Task: estimate the AMSET without the carriers' screening of phonons (r²SCAN's bands fitted to HSE06's, with spin-orbit coupling) result for NaLiAg6Ni2Pd2O12 [R3, no. 146] (temperature: 600, bands: hse06, carriers: electrons, doping: 19).
Answer: μe (AMSET, 600 K) 31 cm²/Vs, AMSET-calculated n-type mobility at 600 K along the axis with the second-highest mobility 44 cm²/Vs, Fröhlich scattering fraction for electrons in the impurity-free crystal at 600 K 80 %, 1/τ_POP (electrons, pure crystal, 600 K) 39.9 per ps, electron mobility at n = 10¹⁹ cm⁻³ and 600 K (AMSET) 22 cm²/Vs and electron conductivity σn at 600 K (10¹⁹ electrons/cm³, AMSET) 35 S/cm

Q: What does AMSET without the carriers' screening of phonons (r²SCAN's bands fitted to HSE06's, with spin-orbit coupling) give for TlTaS3 [Pnma, no. 62] (temperature: 600, bands: hse06, carriers: electrons, doping: 19)?
A: The μe (AMSET, 600 K) is 4 cm²/Vs, the AMSET-calculated n-type mobility at 600 K along the axis with the second-highest mobility is 1 cm²/Vs, the Fröhlich scattering fraction for electrons in the impurity-free crystal at 600 K is 97 %, the 1/τ_POP (electrons, pure crystal, 600 K) is 476.5 per ps, the electron mobility at n = 10¹⁹ cm⁻³ and 600 K (AMSET) is 4 cm²/Vs and the electron conductivity σn at 600 K (10¹⁹ electrons/cm³, AMSET) is 6 S/cm.